Crystal & Symmetry & Case & Method & Remark & Result \\
\hline
BMe3 adsorbed on bare NiSi(010), in the setting Pnma, whose b is the shortest axis & - & coverage 0.89 per nm², intact & r²SCAN+rVV10 & the thin slab distorts; the surface is metastable, as it has a lower form & largest change in C-H bond length on adsorption 0.045 Å \\
a-In-Zn-O (cation ratio In:Zn = 1:5) & - & O atom (neighbours In at 2.12 Å (which has 4 O), In at 2.13 Å (6 O), In at 2.15 Å (5 O); 2.91 Å from the defect) at an O vacancy (charge +1; the missing O was bonded to 1 In and 3 Zn; nearest metals Zn at 2.0 Å, In at 2.0 Å, Zn at 2.3 Å, Zn at 2.4 Å and Zn at 3.6 Å) & r2SCAN & not checked against measurements; a learned potential made the glass; this form is never the stable one in HSE06 & oxygen-17 isotropic hyperfine coupling (HFC) -40.2 MHz; ¹⁷O hyperfine coupling Axx (smallest-magnitude principal value) -26.9 MHz; intermediate-magnitude ¹⁷O A-tensor principal component -27.4 MHz; ¹⁷O hyperfine tensor eigenvalue of greatest magnitude -66.4 MHz \\
gas-phase electron-impact dissociative ionization SnClI₃ + e⁻ → Cl⁺ + SnI₃ + 2e⁻ & - & - & CCSD(T)//ωB97X-D3(BJ) & not checked against measurements & thermodynamic energy threshold E_thr at 0 K 16.30 eV \\
single gas-phase pair of neutral Cu and Ga atoms & - & lowest electronic state found, classical scattering by the repulsive part of the potential, by centre-of-mass energy & scalar-relativistic PBE0 & not checked against measurements & σm at 100 eV 3.58 Å²; σm at 300 eV 2.27 Å²; σm at 1000 eV 1.22 Å²; σm at 3000 eV 0.615 Å² \\
V_O near the interface of m-HfO₂ (001) over amorphous SiO₂ & - & 0.7 Å into the monoclinic HfO2 from interface 1, total charge +1, reaction: H in the O vacancy → the vacancy + H on a nearby anion & HISS + transition-state theory with a kT/h prefactor & one path at one site in one model; not checked against measurements & lg(kf/s⁻¹), ZPE-corrected, at 125 °C -33.6; lg(kf/s⁻¹), ZPE-corrected, at 400 °C -14.4 \\
InGaZnO₄ (IGZO) & P2/m & Ga_Zn–Zn_Ga, with its cations ordered, in its lowest form at each charge & DD-r²SCAN & its two charges lie on unlike sites or axes; not checked against measurements & E(+/0) - E_VBM 0.79 eV; ∂(ε(+1/0) − E_VBM)/∂P -24 meV/GPa; pressure derivative of the (+1/0) level depth below the conduction-band minimum 47 meV/GPa \\
thermal ALD of iridium on Ir(111) with Ir(N,N'-dimethylacetamidinate)(CO)₂ followed by HCOOH & - & doses: 10 Pa for 2 s then 100 Pa for 10 s, with 5 s purges, Me-amd: N,N'-dimethylacetamidinate & a mean-field microkinetic model on rev-vdW-DF2 (worse than guessing on published processes) & this model missed its lab check; the model has no sink for the precursor's carbon, so any that stays limits growth; by-products leave only because the model's crowding weakens their binding; self-limited growth, with solid C favoured; growth that counts as self-limited may still rise with the dose & net Ir growth per cycle at 300 °C 19 atoms/nm² \\
interstitial O at the coincidence interface of RhAl(110) with O-terminated α-quartz SiO2(0001) & - & one solute atom per 1.25 nm², matched at 10:6 surface cells, rotated by 0°, SiO2 strained by 0.9% and -1.1% & RPBE & the same calculation in r2SCAN missed its lab check; an idealized interface, with no sites tried inside the SiO2; the partner has distorted; the conductor would break within itself first; the fracture surfaces are metastable; the bare oxygen-rich face may have a lower form & Rice-Wang embrittlement energy per solute atom, signed negative for embrittlers and positive for cohesion enhancers, solute ending up on the RhAl fracture surface -1.17 eV \\
atomic H adsorbed on α-cristobalite SiO2(101) with 4.9 Si-CH3 per nm² & - & coverage 0.61 per nm² & ωB97M-V//r²SCAN+rVV10 & not checked against measurements; at best metastable, as a reacted form is lower in r2SCAN+rVV10 & energy of adsorption, negative when adsorption is favorable 0.04 eV; E_ads (vs. ½ H₂) 2.40 eV \\
Ba₂Bi₃ & Immm & r2SCAN structure, axes a < b < c & HSE06 & without dispersion, so weakly bound layers or chains may lie too far apart & ballistic-limit conductance per cross-sectional area, current crossing the (111) plane 0.286 ×10¹⁵ S/m² \\
P substituting for In near the interface of HfO₂ with In-terminated InP(001) & - & 3.6 Å into the InP from interface 1, the upper cation-terminated (001) face of InP against HfO2, at a site bonded to 4 P & HISS & one site in one model; includes a wider rearrangement of the stack; its depth differs with its charge; the same calculation in HSE06 missed its lab check & trap energy ET − EV for the +2/0 transition, with respect to the InP valence band 1.21 eV \\
La-substituted wurtzite Al₀.₇₅Sc₀.₂₅N (8.33% cation-site substitution) & - & (0001) film at +1% biaxial strain, one quasi-random Al32Sc12La4N48 cell & r2SCAN & not checked against measurements & lattice constant a 3.329 Å; lattice constant c 5.055 Å \\
Sb-doped monoclinic Hf₀.₅Zr₀.₅O₂ (P21/c) with Sb on 12.5% of cation sites and charge-compensating vacancies on 3.12% of O sites & - & stress-free, one quasi-random Hf14Zr14Sb4O62 cell & HSE06 & - & average low-frequency dielectric constant at constant strain 22.1; smallest principal value of εr^S (static) 18.0; intermediate principal static κ at fixed strain 22.2; highest principal static relative permittivity at constant strain 26.0 \\
clean Co(0001) & - & reaction BuPO3H2 → O2P(OH)Bu* + H* (by O-H scission; BuPO3H2 = butylphosphonic acid), 1.47 nm² cell, gas at 10 Pa & transition-state theory on r²SCAN+rVV10 & this method missed its lab check on sticking probabilities & Arrhenius activation energy for reaction from the adsorbed state (250 °C) 0.19 eV; log10 of the prefactor of the reaction from the adsorbed state in s⁻¹ at 250 °C 13.2; log10 of the rate constant from the adsorbed state in s⁻¹ at 250 °C 11.4; log kb (base 10, backward reaction, s⁻¹) at 250 °C 3.5; log10 of the reaction probability per surface collision at 250 °C 0.0 \\
disordered RuO2 layer on Ru(0001), with 3.8 OH per nm² (a model of ruthenium's native oxide) & - & reaction pyridine → C5H4N* + H* (by C-H scission), 1.57 nm² cell, gas at 10 Pa & transition-state theory on r²SCAN+rVV10 & this method missed its lab check on sticking probabilities; includes a rearrangement of the surface; one patch of a glass that a learned potential made; the product can fall back, so it assumes a further step that takes 1 s; with estimated vibrations & log10 of the site-normalized net reaction rate in s⁻¹ at 150 °C, with competing channels neglected -14.8; log10 of the site-normalized net reaction rate in s⁻¹ at 250 °C, with competing channels neglected -12.2; log10 of the site-normalized net reaction rate in s⁻¹ at 350 °C, with competing channels neglected -10.7; log10 of the site-normalized net reaction rate in s⁻¹ at 450 °C, with competing channels neglected -10.9 \\
amorphous oxide with a metal composition of In:Ga:Zn = 4:2:3 & - & O atom (bonded to 2 In and 2 Ga at 1.84 to 2.41 Å), defect-free, quenched sample 6 & LAK on r²SCAN geometries & such values missed their lab check; a learned potential made the glass & nuclear quadrupole coupling constant C_Q of ¹⁷O 2.24 MHz \\
the gas-phase protolysis ZnCl2 + H2O2 → Zn(OOH)Cl + HCl & - & - & collision-limit rate theory on CCSD(T)//ωB97X-D3(BJ) & the same calculation in ωB97M-V missed its lab check on rates; no saddle was found, and the real rate may be far lower & log10 of an upper bound on the high-pressure-limit rate coefficient in cm³ molecule⁻¹ s⁻¹ at 100 °C -20.8; log10 of an upper bound on the high-pressure-limit rate coefficient in cm³ molecule⁻¹ s⁻¹ at 200 °C -18.2; log10 of an upper bound on the high-pressure-limit rate coefficient in cm³ molecule⁻¹ s⁻¹ at 300 °C -16.4; log10 of an upper bound on the high-pressure-limit rate coefficient in cm³ molecule⁻¹ s⁻¹ at 400 °C -15.2 \\
polar Pca2₁ phase of ZrO₂ with 18.8 cat.% Gd and compensating vacancies on 4.69% of O sites & - & stress-free, one quasi-random Zr26Gd6O61 cell, single domain, axis 1 the long one and 3 along the polarization as counted from fluorite & HSE06 & not checked against measurements; the polar phase is strongly distorted; a more distorted form of the stress-free polar phase is lower; linear only in small strains & piezoelectric tensor element e31 -0.11 C/m2; piezoelectric tensor element e32 -0.40 C/m2; piezoelectric tensor element e15 0.08 C/m2; piezoelectric tensor element e24 0.69 C/m2 \\
lone Ir atom on a substrate-free pristine 1H-MoS₂ single layer & - & - & rev-vdW-DF2 on r²SCAN+rVV10 geometries & not checked against measurements & cross-layer diffusion barrier starting at the landing site 3.19 eV \\
single gas-phase pair of neutral Ta and Tl atoms & - & lowest electronic state found, relative to the separate atoms & scalar-relativistic CCSD(T) & not checked against measurements; lacks spin-orbit coupling, which matters here & interaction energy ΔE_int at 2 Å 4.361 eV; interaction energy ΔE_int at 2.2 Å 1.071 eV; interaction energy ΔE_int at 2.4 Å -0.581 eV; interaction energy ΔE_int at 2.6 Å -1.308 eV \\
gas-phase formation of MoO₂FI and HF from MoO₂F₂ and HI by protonolysis & - & - & ωB97X-D3(BJ) & - & entropy of activation at 298 K and 1 bar (singlet pathway, from separated reactants) -142.7 J/(mol K); ZPE correction to the singlet barrier height measured from the isolated reactants -0.4 kJ mol⁻¹ \\
cubic indium arsenide & F4̄3m & Ni_In center & HSE06 & - & dNN(Ni–As) at q = 0 2.45 Å; Ni displacement from the ideal lattice site, charge state 0 0.14 Å; dNN(Ni–As) at q = -1 2.44 Å; Ni displacement from the ideal lattice site, charge state -1 0.08 Å \\
SiBr₂I on Si-terminated tetragonal MoSi₂(112) & - & - & rev-vdW-DF2 & - & shortest bond from adsorbate Si to surface Si 2.35 Å; max. Br-Si bond length (adsorbate) 2.25 Å; intra-adsorbate Si–I bond length 2.49 Å \\
hexagonal gallium nitride & - & Ptᵢ center, net spin 0 μB at charge +4 and 1 μB at charge +3 & HSE06 & one charge is never the lowest (negative U); the carrier changes its orbital on the way; such barriers missed their lab check, and real ones can be far lower & Marcus-theory energy barrier to electron capture, initial charge +4 1.10 eV; classical hole capture barrier at charge +3 from the configuration coordinate diagram 0.15 eV; hole capture barrier from Marcus theory (initial charge state +3) 0.14 eV \\
gaseous P(NH2)2 & - & name: diamidophosphorus & ωB97M-V//ωB97X-D3(BJ) & - & P 3p contribution to the orbital from which the electron is removed in vertical ionisation 72 %; N 2p contribution to the orbital from which the electron is removed in vertical ionisation 21 %; RMS radius of the vertically ionized orbital 1.6 Å \\
H₃PO₄-induced Si–O bond rupture in the HSQ model compound SiH₂(OH)–OSiH₃ in aqueous media & - & 3 further explicit waters, etchant at 1 mol/L, associative path & B3LYP-D4/C-PCM & this method missed its lab check & free energy rise between the two structures that determine the ωB97M-V barrier (25 °C) 70.1 kJ mol⁻¹ \\
the aqueous oxidation of the Si-Si bond of Si(SiH3)2(OH)-SiH3 (a cluster model of silicon) by H2O2 & - & 6 further explicit waters, etchant at 1 mol/L, multistep oxidation & r²SCAN-D4/SMD//B3LYP-D4 & this method missed its lab check & G_rel of the reactant complex (RC) at 25 °C, with the infinitely separated reactants set to zero 15.0 kJ mol⁻¹; free energy of TS1 with respect to the isolated reactants at 25 °C (Si–O formation with 2 H transfers) 66.8 kJ mol⁻¹; Gibbs energy of the addition intermediate at 25 °C measured from the isolated reactants 68.4 kJ mol⁻¹; ΔG(TS2) vs. separated reactants (Si–O forming, Si–Si and O–O breaking, 2 H transfers, 25 °C) 47.5 kJ mol⁻¹; free energy of the product complex with respect to the isolated reactants at 25 °C -488.4 kJ mol⁻¹ \\
electron-induced heterolytic cleavage C₂F → CF⁺ + C⁻ in the gas phase & - & parent molecule: fluoroethynyl radical & ωB97M-V//ωB97X-D3(BJ) & not checked against measurements & thermodynamic energy threshold E_thr at 0 K 13.04 eV \\
an isolated pair of neutral Cr and Mo atoms & - & lowest electronic state found, spin-unrestricted & scalar-relativistic r²SCAN & spin-contaminated, so the true ground state's may differ & twice the total spin projection (2S_z) at 1.8 Å 0.00; twice the total spin projection (2S_z) at 2 Å 0.00 \\
Ruddlesden-Popper Ca3Ti2O7 & - & (001) film at +2% biaxial strain, space group Cmc21 & r²SCAN+rVV10 & not checked against measurements & effective coordination number of Ti 5.7; largest titanium shift from the ideal position 0.16 Å; largest oxygen shift from the ideal position 0.46 Å \\
the reaction AlH(CH3)2* + RhF6* → AlH(CH3)2F* + RhF5* on Al/Rh-terminated RhAl(110) & - & - & r²SCAN+rVV10//rev-vdW-DF2 & this method puts whole depositions too far uphill; a bond is so stretched that an adsorbate may be little more than its pieces; a pose with a barely broken bond is lower & ΔE_rxn (species adsorbed separately) -4.00 eV \\
3C-SiC (F-43m) with Sb on 6.25% of the C sites (3.0×10²¹ cm⁻³) & - & periodic array of neutral dopants, at the undoped r2SCAN lattice, no spin-orbit coupling & TASK on r²SCAN geometries & the same calculation in HSE06 missed its lab check & calculated dopant-induced band-gap change ΔEg between host-derived band edges -0.982 eV \\